## Pb2SnTiS6 in Fm-3m
PET-MAD-S 1.6 (machine-learned potential) results
remark: doubtful: it includes the strain energy of another functional's geometry
enthalpy of formation: -0.58 eV atom⁻¹

## As1 Pd1 in Cmc21, #36
PET-OMat-S (machine-learned potential) results
volume per atom: 17.7 A^3/atom

## In3 Na5 O4 in C2/m, #12
DFT-PBEsol results
density of states N(E) averaged over approximately EF ± 0.4 eV: 0.232 states/eV per atom

## Al2 N1 P1 in R3m, #160, +3% isotropic strain within the (0001) plane
DFT (LDA) results
softest optical mode frequency at q = 0 (negative if unstable): 151.2 cm-1

## O8 Ti1 V2 W1 in Pm, #6, shear strain of +5.4% between the [010] and [001] directions
SevenNet-0 (machine-learned potential) results
E_strained − E_unstrained: 4.422 meV atom⁻¹
τ_shear: 2.536 GPa

## N2 Nb1 Ta1 in P-6m2, #187, -3.6% isotropic strain within the (0001) plane
DFT-r2SCAN results
computed energy band gap: 0.00 eV

## NiAs-type CrTe in P63/mmc, +2% biaxial strain in the (0001) plane
WC results
remark: not the ground state
density of states N(E) averaged over approximately EF ± 0.2 eV: 1.248 states/eV per atom
Fermi velocity averaged over the Fermi surface: 2.939 10⁵ m/s
largest local spin magnetic moment μ_spin: 3.141 μ_B
experimental value: unstrained CrTe (NiAs type, P63/mmc): ordered moment 2.45 μB (for Cr)

## Ga2B3N3P2 in Cm, at 15 GPa
DFT-PBE results
electron band mass: 0.42 m₀

## Ti2Ni2GeSi3 in Pm
DFT-PBEsol results
remark: doubtful: it includes the strain energy of another functional's geometry
enthalpy of formation: -0.48 eV atom⁻¹

## Ge7 Si1 in R3, #146, shear strain of +2.25% between the [0001] and [1-100] directions
AM05 results
computed energy band gap: 0.00 eV

## Ca1 Ga2 in P63/mmc, #194
rev-vdW-DF2 results
computed energy band gap: 0.00 eV

## Hf2 O8 Ti1 Zr1 in P-42m, #111
PET-OMAD-S (machine-learned potential) results
volume per atom: 10.6 A^3/atom

## Pt1 S2 Se2 Sn1, 2D sheet, isotropic in-plane strain of +1.2%
HSEsol results
remark: doubtful
VBM depth below vacuum: 6.65 eV

## N5 Ti4 Zr1 in I4/m, #87
GFN1-xTB (tight binding) results
volume per atom: 9.3 A^3/atom

## Na2TaNbO6 in R-3
DFT-PBE results
ρ: 5.694 g/cm³
mean nearest-neighbour (NN) spacing: 2.081 Å
a: 5.538 Å
c lattice constant: 13.70 Å
average Na-site bond length (3 nearest neighbors): 2.438 Å

## tetragonal BaC2 in I4/mmm
HSE06@PBE results
computed energy band gap: 2.80 eV